NaAg2Al3O6 (C2/m, #12) by PBE0 (remark: doubtful: it includes the strain energy of another functional's geometry) => ΔE_mix vs. R-3m NaAlO2 and R-3m AgAlO2 26.41 meV atom⁻¹